Simulation summary

When a short-circuited SrRuO₃/PbTiO₃/SrRuO₃ (001) capacitor with a tetragonal P4mm film and SrO-terminated electrodes (abrupt interfaces, cubic perovskite SrRuO₃ strained to match a single-domain, TiO₂-terminated film of 17 cation planes, biaxial film strain -1%) is calculated with PBEsol on r2SCAN+rVV10 geometries (remark: the same calculation in r2SCAN+rVV10 missed its lab check; sensitive to spin; carriers spilled into the film in r2SCAN+rVV10, so barriers and fields reflect a pinned band edge, not the interface; includes any change in the interface's bonding), the change in electron barrier height on polarisation reversal (pointing away from the electrode minus towards it) is 1.48 eV. We ran PBEsol with a finer k-mesh on r2SCAN+rVV10 geometries on a shorted capacitor of wurtzite GaN (0001) between Hf(0001) electrodes (8 cation planes thick, hcp Hf strained to fit the film, single domain) (remark: the same calculation in r2SCAN+rVV10 missed its lab check; an interface reacted; a band edge may be pinned at the Fermi level; includes any change in the interface's bonding) and found that its change in electron barrier height on polarisation reversal (pointing away from the electrode minus towards it) is -1.12 eV. We ran PBEsol with a finer k-mesh on r2SCAN+rVV10 geometries on a shorted capacitor of polar (Pca21) Hf0.5Zr0.5O2 (001) between W(110) electrodes (8 cation planes thick, ordered alloy, at -1% biaxial strain, bcc W strained to fit the film, abrupt single-domain model, polarization counted from cubic fluorite) (remark: the same calculation in r2SCAN+rVV10 missed its lab check; includes any change in the interface's bonding) and found that its change in electron barrier height on polarisation reversal (pointing away from the electrode minus towards it) is -0.19 eV. When a metal–ferroelectric–metal stack (P4mm BaTiO₃ (001) film, CoAl (001) electrodes with Co termination, short-circuited) (t_FE = 17 cation layers, BaO-terminated, CoAl (CsCl type) strained to the FE lattice, sharp interfaces, single domain) is calculated with PBEsol with a finer k-mesh on r2SCAN+rVV10 geometries (remark: the same calculation in r2SCAN+rVV10 missed its lab check; sensitive to spin; carriers spilled into the film in r2SCAN+rVV10, so barriers and fields reflect a pinned band edge, not the interface; includes any change in the interface's bonding), the change in electron barrier height on polarisation reversal (pointing away from the electrode minus towards it) is 0.57 eV. When a zero-bias junction of w-GaN(0001) with Ti-terminated TiN(111) on both sides (8 cation layers, mismatch taken up by straining the rock-salt TiN, abrupt interfaces, no domain walls) is calculated with LDA on r2SCAN+rVV10 geometries (remark: the same calculation in r2SCAN+rVV10 missed its lab check; the electrode is strained by up to 6.6%; carriers spilled into the film in r2SCAN+rVV10, so barriers and fields reflect a pinned band edge, not the interface; includes any change in the interface's bonding), the change in electron barrier height on polarisation reversal (pointing away from the electrode minus towards it) is -0.58 eV. We ran LDA on r2SCAN+rVV10 geometries on a zero-bias junction of w-Zn₀.₆₇Mg₀.₃₃O(0001) with Nb-terminated NbN(111) on both sides (film thickness 8 cation layers, ordered zigzag chains of the minor cation, B1-NbN constrained to the film's in-plane lattice, one domain) (remark: the same calculation in r2SCAN+rVV10 missed its lab check; an interface reacted; carriers spilled into the film in r2SCAN+rVV10, so barriers and fields reflect a pinned band edge, not the interface; includes any change in the interface's bonding) and found that its change in electron barrier height on polarisation reversal (pointing away from the electrode minus towards it) is 0.65 eV. When a shorted capacitor of polar (Pca21) Hf0.5Zr0.5O2 (001) between Ti-ended TiN(111) electrodes (8 cation planes thick, ordered alloy, rock-salt TiN strained to fit the film, abrupt single-domain model, polarization counted from cubic fluorite, with 1/2 O removed for each outermost cation at its top interface, at the top electrode) is calculated with LDA on r2SCAN+rVV10 geometries (remark: the same calculation in r2SCAN+rVV10 missed its lab check; includes any change in the interface's bonding), the change in electron barrier height on polarisation reversal (pointing away from the electrode minus towards it) is 0.32 eV. We ran r2SCAN+rVV10 on a wurtzite AlN(0001) capacitor with shorted VN(110) electrodes (8 cation layers, mismatch taken up by straining the rock-salt VN, abrupt interfaces, no domain walls) (remark: this method missed its lab check; the electrode is strained by up to 7.3%; an electrode reconstructed; includes any change in the interface's bonding) and found that its change in electron barrier height on polarisation reversal (pointing away from the electrode minus towards it) is 0.51 eV, its Δφ_Bn on switching P from pointing toward the electrode to pointing away from it, scaled to the thick-film limit is 0.52 eV and its effective screening length λ_eff is 0.017 Å. When the Cr(001)/P4mm-PbTiO₃(001)/Cr(001) junction in short circuit (thickness 17 cation planes, terminated by TiO₂, body-centered cubic chromium strained to match the ferroelectric, abrupt junctions, single-domain state) is calculated with PBEsol on r2SCAN+rVV10 geometries (remark: the same calculation in r2SCAN+rVV10 missed its lab check; carriers spilled into the film in r2SCAN+rVV10, so barriers and fields reflect a pinned band edge, not the interface; includes any change in the interface's bonding), the change in electron barrier height on polarisation reversal (pointing away from the electrode minus towards it) is 0.45 eV. When ferroelectric orthorhombic (Pca2_1) Hf₀.₅Zr₀.₅O₂(111) sandwiched between short-circuited Mo(111) electrodes (film: 6 cation layers, ordered alloy, single domain, electrodes: BCC Mo strained to film, interfaces: abrupt, polarization reference: cubic fluorite) is calculated with PBEsol with a finer k-mesh on r2SCAN+rVV10 geometries (remark: the same calculation in r2SCAN+rVV10 missed its lab check; the electrode is strained by up to 7.2%; includes any change in the interface's bonding), the change in electron barrier height on polarisation reversal (pointing away from the electrode minus towards it) is -0.24 eV. We ran TASK on r2SCAN+rVV10 geometries on a short-circuited SrRuO₃/BaTiO₃/SrRuO₃ (001) capacitor with a tetragonal P4mm film and SrO-terminated electrodes (17 cation planes thick, ending in TiO2, cubic perovskite SrRuO3 strained to fit the film, abrupt single-domain model, with Zr in place of all the outermost cations at its top interface, at the top electrode) (remark: the same calculation in r2SCAN+rVV10 missed its lab check; a band edge is near the Fermi level in r2SCAN+rVV10, so carriers may spill into the film; includes any change in the interface's bonding) and found that its change in electron barrier height on polarisation reversal (pointing away from the electrode minus towards it) is 0.26 eV. When a short-circuited metal-insulator-metal stack (metal: Pt(111), insulator: wurtzite Al₀.₆₇Sc₀.₃₃N(0001)) (8 cation planes thick, ordered alloy with zigzag chains of the rarer cation, fcc Pt strained to fit the film, abrupt single-domain model, with 1/3 N removed and 1/3 O added for each outermost cation at its top interface, at the top electrode) is calculated with RPBE on r2SCAN+rVV10 geometries (remark: the same calculation in r2SCAN+rVV10 missed its lab check; includes any change in the interface's bonding), the change in electron barrier height on polarisation reversal (pointing away from the electrode minus towards it) is 0.51 eV.